Calculated properties

We ran r²SCAN on HfO2 (polar orthorhombic Pca2₁) doped with Cd on 9.38% of the cation sublattice and charge-balanced by vacancies on 4.69% of O sites (stress-free, Hf29Cd3O61 SQS supercell, one configuration) (remark: not checked against measurements) and found that its computed E_gap (counting any defect levels) is 3.42 eV.

We ran PBEsol ΔSCF on r2SCAN+rVV10 geometries on an N atom (bonded to H and 2 C, and to Hf of the surface; donating an H bond to O) of intact adsorbed HNMe2 on hydroxylated (-111) surface of monoclinic HfO2 with 2.3 terminal and 2.3 bridging OH groups per nm² (coverage = 0.76/nm2) (remark: its lab check passed, but had no case like this) and found that its N 1s BE (vs. E_vac of the adsorbate-free surface, one-point calibration to experiment) is 404.62 eV.